r2SCAN+rVV10//rev-vdW-DF2 predicts that the reaction MoOBr4* → MoBr4* + O* on Si-terminated hexagonal MoSi2(10-11) (remark: this method puts whole depositions too far uphill; the surface itself rearranges) has a ΔE_rxn (species adsorbed separately) of -0.61 eV. harmonic transition-state theory on optB88-vdW//rev-vdW-DF2 predicts that N2H4* decomposition to 2 NH2* on the (110) surface of molybdenum already carrying 1.7 cyclopentadienyl (Cp) groups per square nanometer (1.75 nm² cell) (remark: the same calculation in rev-vdW-DF2 missed its lab check on clean surfaces' barriers; any barrier to entering the layer is left out) has a log10 γ (reaction probability per gas-phase collision with the surface, no blocking by the layer, 300 °C) of 0.0. ωB97M-V with measured sublimation enthalpies and rev-vdW-DF2's formation energy of the solid gives the reaction Ni(acac)2(g) + SiH3CH3(g) → NiSi(s) + 1/2 CH2CCHCCH(g) + 3/2 CH3CCH(g) + 4 CO(g) + 6 H2(g) (acac: acetylacetonate) (remark: this method missed its lab check) a change in enthalpy on reaction, ΔH, at 298 K of 7.84 eV. r²SCAN predicts that Be on Zr's site in monoclinic ZrO2 (P21/c) (charge -2) has a mean Bader charge on 2 Zr atoms at 3.9 Å from the defect centre of 2.65 e. r²SCAN predicts that ZrO2 (polar orthorhombic, Pca2_1) co-doped with La on 3.12% and Y on 3.12% of cation sites, with charge-compensating vacancies on 1.56% of the O sublattice (stress-free, one quasi-random Zr30LaYO63 cell, single domain, axis 1 the long one and 3 along the polarization as counted from fluorite) (remark: not checked against measurements) has a d33 of -2.2 pm/V, a d31 of -3.0 pm/V, a d32 of -3.7 pm/V, a d15 of -3.8 pm/V, a d24 of 8.3 pm/V and a thin-film piezoelectric coefficient d33,f along c, substrate-clamped of -4.24 pm/V. r2SCAN with a full core hole predicts that an O atom (neighbours Ga at 1.84 Å (which has 4 O), Ga at 1.84 Å (4 O), In at 2.08 Å (5 O)) in amorphous indium gallium oxide with an atomic In:Ga ratio of 1:1 (defect-free, quenched sample 4, 1 eV broadening, energy scale calibrated to ZnO's measured peak) (remark: such values missed their lab check; a learned potential made the glass) has a photon energy at which the O K-edge absorption cross section first reaches 0.25 Mb of 532.86 eV, an O K-edge absorption centroid position in the 528–548 eV window of 538.66 eV, an O K-edge NEXAFS peak position (1st of 2) of 534.8 eV and a position of the 2nd of 2 oxygen K-edge absorption peaks of 540.1 eV. r2SCAN + T-matrix and Boltzmann transport predicts that a Ga-for-In substitution (GaIn) in bixbyite indium(III) oxide (S6-symmetric In site, charge +2, no free-carrier scattering, 1e20 defects/cm³) (remark: this method missed its lab check on dopants that give free carriers; rough, as an atom is too loosely held to be harmonic) has a lattice thermal conductivity at 300 K with defect scattering from the mass difference only of 13.2 W/mK. RPBE//r2SCAN+rVV10 predicts that (cyclopentadienyl)trimethoxohafnium adsorbed on clean copper (111) surface (0.88 nm² cell) (remark: not checked against measurements) has a molecular adsorption energy, E(surface + molecule) − E(surface) − E(molecule) of 1.28 eV. r2SCAN + T-matrix and Boltzmann transport predicts that Ba on Mg's site in MgO (Fm-3m) (neutral, 1e20 defects/cm³) (remark: this method missed its lab check) has a mean defect-induced phonon scattering rate at 2 THz of 4.8 ns⁻¹, a mean defect-induced phonon scattering rate at 3 THz of 370 ns⁻¹, a mean defect-induced phonon scattering rate at 4 THz of 110 ns⁻¹, a mean defect-induced phonon scattering rate at 6 THz of 75 ns⁻¹, a mean defect-induced phonon scattering rate at 8 THz of 170 ns⁻¹ and a mean defect-induced phonon scattering rate at 12 THz of 250 ns⁻¹. r²SCAN gives an interstitial O2 molecule in amorphous In-Ga oxide (In:Ga = 2:1) (at a site beside a void where it rests at charge 0 as a triplet O2 molecule, with O bonded to Ga at 2.33 Å, and O bonded to In at 2.41 Å) (remark: a learned potential made the glass; not checked against measurements, and a related check on crystals missed; one site in one model) a (0/-1) acceptor level below the conduction band of 0.89 eV. optB88-vdW//r2SCAN+rVV10 gives HfCl4 adsorbed on a full inhibitor layer of N,N-dimethylaniline (bound by PhNMe2 → C8H10N* + ½ H2; 1.9 per nm²), less one molecule per cell, on clean ruthenium (0001) surface (1.57 nm² cell) (remark: not checked against measurements) a molecular adsorption energy, E(surface + molecule) − E(surface) − E(molecule) of -2.83 eV. r²SCAN gives a substitutional nitrogen impurity (N_O) in amorphous In-Ga-Zn-O of composition In:Ga:Zn = 2:3:1 (charge -1, as a nitride ion, with N bonded to Ga at 1.88 Å, Zn at 1.91 Å, In at 2.13 Å, In at 2.20 Å) (remark: a learned potential made the glass) a highest harmonic LVM wavenumber of the defect in a rigid host of 694 cm^-1 and an AIM charge q(N) of that atom of -1.55 e. r²SCAN predicts that a Zn atom (neighbours O at 1.96, 1.96, 2.11 and 2.28 Å; nearest metal Zn at 2.74 Å; 1.66 Å from the defect) at an O vacancy (charge +1; the missing O was bonded to 1 In, 1 Ga and 1 Zn; nearest metals Zn at 1.7 Å, Ga at 1.9 Å, In at 2.6 Å, Ga at 3.0 Å and Ga at 3.0 Å) in In-Ga-Zn oxide (amorphous, 1:3:2 metal atomic ratio) (remark: not checked against measurements; a learned potential made the glass; the isotropic part lacks core polarization; this form is never the stable one in HSE06) has an isotropic HFCC of ⁶⁷Zn of 143 MHz, a smallest-magnitude principal value of the ⁶⁷Zn hyperfine tensor of 136 MHz, a principal ⁶⁷Zn HFCC (middle in magnitude) of 139 MHz and a largest-magnitude ⁶⁷Zn A-tensor principal component of 154 MHz. transition-state theory on r2SCAN+rVV10 gives the reaction B-N + NH3 → B-NH2 + H-N of one molecule with one B-N bond in sp²-bonded amorphous phase of BN (at one 1.46 Å bond picked as typical, with the attacked B bonded to 3 N, and the leaving N to 3 B at angles of 106° and 128° to the bond) (remark: not checked against measurements; the glass is a bond-switching model; other bonds change too; the highest of 2 saddles; the molecule is no longer intact at the start; no tunnelling or back reaction) a log10(A/s⁻¹) at 25 °C (ZPE term included in A) of 14.9, a log10(k/s⁻¹) at 400 °C, with the molecule already next to the bond of 0.3, a log10(A/s⁻¹) at 400 °C (ZPE term included in A) of 13.7, a log10(k/s⁻¹) at 900 °C, with the molecule already next to the bond of 5.7 and a log10(A/s⁻¹) at 900 °C (ZPE term included in A) of 13.4. r²SCAN predicts that an O atom (bonded to 3 In and 1 Ga; 2.84 Å from the defect) at an O vacancy (charge +2; the missing O was bonded to 1 In, 1 Ga and 2 Zn; nearest metals Zn at 2.0 Å, Zn at 2.3 Å, In at 2.6 Å, Ga at 2.9 Å and Ga at 3.2 Å) in In-Ga-Zn oxide (amorphous, 5:1:3 metal atomic ratio) (remark: such values missed their lab check; a learned potential made the glass; includes a lasting rearrangement of the glass; the sign means little, as η is near 1) has a ¹⁷O quadrupole coupling C_Q (eQV_zz/h) of 2.47 MHz and an asymmetry parameter of the nuclear quadrupole interaction of 0.91. rev-vdW-DF2 predicts that the surface step CHC(CF3)O* + O* → CC(CF3)O* + OH* on the (111) face of rhodium (remark: this method missed its lab check) has an activation barrier with respect to the separately adsorbed reactants of 1.41 eV.